Relaxed structures from a DFT study of an adatom of Au on free-standing monolayer WSi2N4

They can include metastable forms and reference structures, such as a clean host or a free molecule. Learned potentials proposed many of the starting structures, and made any amorphous part.

A slab (AuN144Si72W36, net moment 1 μB), relaxed in rev-vdW-DF2:
253
Lattice="17.4433 0 0 -8.7216 15.1063 0 0 0 23" pbc="T T F"
N 1.454 0.84 6.817
N 4.361 0.84 6.816
N 7.268 0.84 6.815
N 10.175 0.84 6.815
N 13.083 0.84 6.815
N 15.99 0.84 6.816
N 0 3.357 6.816
N 2.907 3.357 6.816
N 5.814 3.357 6.815
N 8.722 3.357 6.814
N 11.629 3.357 6.814
N 14.536 3.357 6.815
N -1.454 5.875 6.815
N 1.454 5.875 6.815
N 4.361 5.875 6.815
N 7.268 5.875 6.814
N 10.175 5.875 6.814
N 13.082 5.875 6.814
N -2.907 8.393 6.815
N 0 8.393 6.815
N 2.907 8.393 6.815
N 5.814 8.393 6.815
N 8.722 8.393 6.814
N 11.629 8.393 6.814
N -4.361 10.911 6.815
N -1.454 10.911 6.815
N 1.454 10.91 6.815
N 4.361 10.911 6.815
N 7.268 10.911 6.815
N 10.175 10.911 6.815
N -5.815 13.428 6.816
N -2.907 13.428 6.815
N 0 13.428 6.815
N 2.907 13.428 6.815
N 5.815 13.428 6.815
N 8.722 13.428 6.816
Si 0 1.679 7.313
Si 2.907 1.679 7.313
Si 5.814 1.679 7.313
Si 8.722 1.679 7.312
Si 11.629 1.679 7.312
Si 14.536 1.679 7.313
Si -1.454 4.196 7.313
Si 1.454 4.196 7.313
Si 4.361 4.196 7.313
Si 7.268 4.197 7.312
Si 10.175 4.197 7.312
Si 13.082 4.197 7.312
Si -2.907 6.714 7.312
Si 0 6.714 7.313
Si 2.907 6.714 7.313
Si 5.814 6.714 7.312
Si 8.722 6.714 7.312
Si 11.629 6.714 7.312
Si -4.361 9.232 7.312
Si -1.454 9.232 7.312
Si 1.454 9.232 7.313
Si 4.361 9.232 7.312
Si 7.268 9.232 7.312
Si 10.175 9.232 7.312
Si -5.815 11.75 7.313
Si -2.907 11.75 7.313
Si 0 11.75 7.313
Si 2.907 11.75 7.313
Si 5.814 11.75 7.313
Si 8.722 11.75 7.313
Si -7.268 14.267 7.313
Si -4.361 14.267 7.313
Si -1.454 14.267 7.313
Si 1.454 14.267 7.312
Si 4.361 14.267 7.313
Si 7.268 14.267 7.313
N 0 1.679 9.057
N 2.907 1.679 9.057
N 5.814 1.679 9.056
N 8.722 1.679 9.056
N 11.629 1.679 9.056
N 14.536 1.679 9.056
N -1.454 4.196 9.056
N 1.454 4.196 9.056
N 4.361 4.196 9.056
N 7.268 4.197 9.055
N 10.175 4.197 9.055
N 13.082 4.197 9.055
N -2.907 6.714 9.056
N 0 6.714 9.056
N 2.907 6.714 9.056
N 5.814 6.714 9.056
N 8.722 6.714 9.055
N 11.629 6.714 9.055
N -4.361 9.232 9.056
N -1.454 9.232 9.056
N 1.454 9.232 9.056
N 4.361 9.232 9.056
N 7.268 9.232 9.056
N 10.175 9.232 9.055
N -5.815 11.75 9.056
N -2.907 11.75 9.056
N 0 11.75 9.056
N 2.907 11.75 9.056
N 5.814 11.75 9.056
N 8.722 11.75 9.056
N -7.268 14.267 9.057
N -4.361 14.268 9.056
N -1.454 14.267 9.056
N 1.454 14.267 9.056
N 4.361 14.267 9.056
N 7.268 14.268 9.056
W -0.001 0 10.31
W 2.908 0 10.31
W 5.815 0 10.309
W 8.722 0 10.309
W 11.629 0 10.309
W 14.536 0 10.309
W -1.454 2.518 10.31
W 1.454 2.519 10.31
W 4.361 2.518 10.31
W 7.268 2.518 10.308
W 10.175 2.518 10.308
W 13.082 2.518 10.308
W -2.908 5.036 10.308
W 0 5.036 10.309
W 2.907 5.036 10.309
W 5.815 5.036 10.308
W 8.722 5.036 10.308
W 11.629 5.036 10.308
W -4.361 7.553 10.308
W -1.454 7.554 10.309
W 1.454 7.553 10.309
W 4.361 7.554 10.309
W 7.268 7.553 10.308
W 10.175 7.553 10.308
W -5.815 10.071 10.308
W -2.907 10.071 10.309
W 0 10.071 10.309
W 2.907 10.071 10.309
W 5.814 10.071 10.309
W 8.722 10.071 10.308
W -7.268 12.589 10.31
W -4.361 12.589 10.309
W -1.454 12.589 10.309
W 1.454 12.589 10.309
W 4.361 12.589 10.309
W 7.268 12.589 10.309
N 0.003 1.677 11.565
N 2.904 1.677 11.565
N 5.816 1.679 11.562
N 8.722 1.679 11.561
N 11.628 1.679 11.561
N 14.535 1.679 11.562
N -1.455 4.198 11.562
N 1.454 4.197 11.562
N 4.362 4.198 11.562
N 7.269 4.197 11.561
N 10.175 4.197 11.561
N 13.082 4.197 11.561
N -2.908 6.714 11.561
N 0 6.714 11.562
N 2.907 6.714 11.562
N 5.815 6.714 11.561
N 8.722 6.714 11.561
N 11.629 6.714 11.561
N -4.361 9.232 11.561
N -1.454 9.232 11.562
N 1.454 9.232 11.562
N 4.361 9.232 11.562
N 7.268 9.232 11.561
N 10.175 9.231 11.561
N -5.814 11.748 11.562
N -2.907 11.749 11.562
N 0 11.75 11.562
N 2.907 11.75 11.562
N 5.814 11.749 11.562
N 8.721 11.748 11.562
N -7.268 14.271 11.565
N -4.36 14.267 11.562
N -1.453 14.268 11.562
N 1.454 14.268 11.562
N 4.361 14.268 11.562
N 7.267 14.267 11.562
Si -0.019 1.689 13.305
Si 2.926 1.69 13.305
Si 5.819 1.68 13.306
Si 8.723 1.679 13.305
Si 11.628 1.679 13.305
Si 14.531 1.68 13.306
Si -1.457 4.2 13.306
Si 1.454 4.199 13.306
Si 4.364 4.2 13.306
Si 7.269 4.197 13.305
Si 10.175 4.197 13.305
Si 13.081 4.197 13.305
Si -2.908 6.715 13.305
Si 0 6.715 13.306
Si 2.907 6.715 13.306
Si 5.815 6.715 13.305
Si 8.722 6.714 13.305
Si 11.629 6.714 13.305
Si -4.36 9.231 13.305
Si -1.454 9.232 13.306
Si 1.454 9.232 13.306
Si 4.361 9.232 13.306
Si 7.268 9.231 13.305
Si 10.175 9.23 13.305
Si -5.813 11.745 13.306
Si -2.907 11.749 13.306
Si 0 11.75 13.306
Si 2.907 11.75 13.306
Si 5.814 11.749 13.306
Si 8.72 11.745 13.306
Si -7.268 14.246 13.305
Si -4.359 14.266 13.306
Si -1.453 14.267 13.306
Si 1.454 14.267 13.306
Si 4.36 14.267 13.306
Si 7.266 14.266 13.306
N 1.454 0.839 13.795
N 4.366 0.839 13.799
N 7.27 0.839 13.802
N 10.175 0.839 13.802
N 13.08 0.839 13.802
N 15.984 0.839 13.799
N -0.002 3.362 13.799
N 2.909 3.362 13.799
N 5.816 3.358 13.802
N 8.722 3.357 13.802
N 11.628 3.357 13.802
N 14.534 3.358 13.802
N -1.455 5.877 13.802
N 1.454 5.876 13.802
N 4.362 5.877 13.802
N 7.268 5.875 13.802
N 10.175 5.875 13.802
N 13.082 5.875 13.802
N -2.907 8.393 13.802
N 0 8.393 13.802
N 2.907 8.393 13.802
N 5.814 8.393 13.802
N 8.721 8.392 13.802
N 11.629 8.392 13.802
N -4.359 10.908 13.802
N -1.453 10.91 13.802
N 1.454 10.91 13.802
N 4.36 10.91 13.802
N 7.267 10.909 13.802
N 10.175 10.909 13.802
N -5.811 13.424 13.799
N -2.906 13.428 13.802
N 0 13.428 13.802
N 2.907 13.428 13.802
N 5.813 13.428 13.802
N 8.718 13.424 13.8
Au 1.456 0.821 16.186

A slab (AuN144Si72W36, charge -1), relaxed in rev-vdW-DF2:
253
Lattice="17.4433 0 0 -8.7216 15.1063 0 0 0 23" pbc="T T F"
N 1.455 0.839 6.61
N 4.361 0.839 6.612
N 7.268 0.839 6.612
N 10.174 0.839 6.61
N 13.078 0.837 6.595
N 15.994 0.837 6.595
N 0 3.357 6.612
N 2.907 3.357 6.613
N 5.814 3.357 6.614
N 8.722 3.357 6.613
N 11.629 3.357 6.612
N 14.536 3.362 6.595
N -1.453 5.876 6.61
N 1.454 5.875 6.613
N 4.361 5.875 6.614
N 7.268 5.875 6.614
N 10.175 5.875 6.613
N 13.082 5.876 6.61
N -2.907 8.393 6.611
N 0 8.393 6.612
N 2.907 8.392 6.614
N 5.814 8.392 6.614
N 8.721 8.392 6.614
N 11.629 8.393 6.612
N -4.361 10.91 6.612
N -1.454 10.91 6.612
N 1.453 10.91 6.612
N 4.361 10.91 6.613
N 7.268 10.91 6.613
N 10.175 10.91 6.612
N -5.814 13.427 6.611
N -2.907 13.428 6.612
N -0.001 13.427 6.611
N 2.906 13.427 6.61
N 5.814 13.428 6.612
N 8.723 13.427 6.61
Si -0.002 1.677 7.119
Si 2.906 1.678 7.117
Si 5.814 1.678 7.117
Si 8.723 1.678 7.117
Si 11.631 1.677 7.119
Si 14.536 1.679 7.089
Si -1.456 4.195 7.119
Si 1.451 4.195 7.118
Si 4.36 4.196 7.117
Si 7.269 4.196 7.117
Si 10.178 4.195 7.118
Si 13.084 4.195 7.119
Si -2.907 6.713 7.116
Si -0.001 6.713 7.117
Si 2.906 6.713 7.117
Si 5.814 6.714 7.117
Si 8.723 6.713 7.117
Si 11.63 6.713 7.117
Si -4.361 9.231 7.116
Si -1.454 9.231 7.116
Si 1.453 9.232 7.117
Si 4.361 9.233 7.117
Si 7.268 9.233 7.117
Si 10.176 9.232 7.117
Si -5.815 11.75 7.116
Si -2.907 11.749 7.116
Si 0 11.75 7.116
Si 2.907 11.751 7.117
Si 5.814 11.752 7.118
Si 8.721 11.751 7.117
Si -7.269 14.268 7.116
Si -4.361 14.267 7.116
Si -1.453 14.267 7.116
Si 1.455 14.268 7.116
Si 4.361 14.269 7.119
Si 7.268 14.269 7.119
N 14.536 1.679 8.819
N -0.001 1.675 8.856
N 2.906 1.678 8.857
N 5.814 1.678 8.857
N 8.723 1.678 8.857
N 11.63 1.675 8.856
N -1.457 4.197 8.856
N 1.453 4.196 8.858
N 4.36 4.196 8.858
N 7.268 4.196 8.858
N 10.176 4.196 8.858
N 13.086 4.197 8.856
N -2.907 6.716 8.856
N 0 6.713 8.857
N 2.907 6.714 8.858
N 5.814 6.714 8.858
N 8.722 6.714 8.858
N 11.629 6.713 8.857
N -4.361 9.232 8.857
N -1.454 9.232 8.857
N 1.453 9.232 8.857
N 4.361 9.232 8.858
N 7.268 9.232 8.858
N 10.175 9.232 8.857
N -5.814 11.749 8.857
N -2.907 11.749 8.857
N -0.001 11.749 8.857
N 5.814 11.75 8.858
N 2.908 11.75 8.857
N 8.721 11.75 8.857
N -7.267 14.266 8.856
N -4.36 14.267 8.857
N -1.454 14.267 8.857
N 1.452 14.266 8.856
N 4.358 14.269 8.856
N 7.27 14.269 8.856
W -0.001 0.001 10.11
W 2.906 0 10.11
W 5.814 0 10.11
W 8.722 0 10.11
W 11.63 0.001 10.11
W 14.536 0.03 10.106
W 1.449 2.517 10.111
W 4.36 2.517 10.111
W 7.269 2.517 10.111
W 10.18 2.517 10.111
W 13.108 2.503 10.106
W 15.964 2.503 10.106
W -2.907 5.034 10.11
W -0.003 5.032 10.111
W 2.905 5.034 10.112
W 5.814 5.035 10.111
W 8.724 5.034 10.112
W 11.632 5.032 10.111
W -4.36 7.552 10.11
W -1.454 7.552 10.11
W 1.452 7.553 10.111
W 4.36 7.553 10.111
W 7.268 7.553 10.111
W 10.177 7.553 10.111
W -5.814 10.071 10.11
W -2.907 10.071 10.11
W 0 10.071 10.11
W 2.907 10.072 10.111
W 5.814 10.073 10.112
W 8.722 10.072 10.111
W -7.268 12.589 10.11
W -4.361 12.589 10.11
W -1.454 12.589 10.11
W 1.454 12.589 10.11
W 4.362 12.593 10.111
W 7.267 12.593 10.111
N 14.536 1.679 11.307
N -0.013 1.674 11.366
N 2.907 1.678 11.363
N 5.814 1.678 11.363
N 8.721 1.678 11.363
N 11.642 1.674 11.366
N -1.464 4.187 11.366
N 1.451 4.195 11.365
N 4.36 4.196 11.364
N 7.268 4.196 11.364
N 10.178 4.195 11.365
N 13.093 4.187 11.366
N -2.907 6.716 11.362
N 0 6.714 11.363
N 2.906 6.714 11.364
N 5.814 6.714 11.364
N 8.722 6.714 11.364
N 11.629 6.714 11.363
N -4.361 9.232 11.363
N -1.454 9.232 11.363
N 1.453 9.232 11.363
N 4.36 9.232 11.364
N 7.268 9.232 11.364
N 10.176 9.232 11.363
N -5.814 11.749 11.363
N -2.907 11.749 11.364
N 0 11.749 11.363
N 2.907 11.749 11.363
N 8.722 11.749 11.363
N 5.814 11.752 11.365
N -7.267 14.266 11.362
N -4.361 14.267 11.363
N -1.454 14.267 11.363
N 1.452 14.266 11.362
N 4.364 14.281 11.366
N 7.265 14.28 11.366
Si -0.023 1.678 13.102
Si 2.901 1.677 13.104
Si 5.814 1.678 13.106
Si 8.728 1.677 13.104
Si 11.652 1.678 13.102
Si -1.465 4.177 13.102
Si 1.446 4.192 13.107
Si 4.358 4.195 13.106
Si 7.271 4.195 13.106
Si 10.183 4.192 13.107
Si 13.094 4.177 13.102
Si -2.907 6.707 13.106
Si -0.005 6.709 13.104
Si 2.905 6.713 13.106
Si 5.814 6.714 13.106
Si 8.724 6.713 13.106
Si 11.634 6.709 13.104
Si -4.36 9.23 13.106
Si -1.454 9.23 13.106
Si 1.453 9.232 13.106
Si 4.361 9.235 13.106
Si 7.268 9.235 13.106
Si 10.176 9.232 13.106
Si -2.907 11.749 13.106
Si -5.816 11.751 13.106
Si 0.002 11.751 13.106
Si 2.909 11.756 13.104
Si 5.814 11.758 13.107
Si 8.72 11.756 13.104
Si -7.274 14.271 13.106
Si -4.363 14.268 13.106
Si -1.452 14.268 13.106
Si 1.46 14.271 13.106
Si 4.372 14.287 13.102
Si 7.257 14.287 13.102
N 1.449 0.842 13.6
N 4.36 0.84 13.607
N 7.269 0.84 13.607
N 10.179 0.842 13.6
N -0.005 3.354 13.611
N 2.905 3.357 13.607
N 5.814 3.357 13.607
N 8.724 3.356 13.607
N 11.634 3.354 13.611
N -1.453 5.87 13.6
N 1.452 5.873 13.607
N 4.36 5.874 13.607
N 7.269 5.874 13.607
N 10.177 5.873 13.607
N 13.082 5.87 13.6
N -2.907 8.391 13.607
N 0 8.391 13.607
N 2.907 8.392 13.607
N 5.814 8.393 13.607
N 8.722 8.392 13.607
N 11.629 8.391 13.607
N -4.361 10.91 13.607
N -1.453 10.91 13.607
N 1.455 10.911 13.607
N 4.361 10.912 13.607
N 7.268 10.912 13.607
N 10.174 10.911 13.607
N -5.816 13.429 13.607
N -2.907 13.428 13.607
N 0.002 13.429 13.607
N 2.912 13.43 13.6
N 5.814 13.433 13.611
N 8.717 13.43 13.6
N 13.061 0.826 13.669
N 16.012 0.827 13.669
N 14.536 3.383 13.669
Si 14.536 1.679 14.105
Au 14.536 1.681 16.405
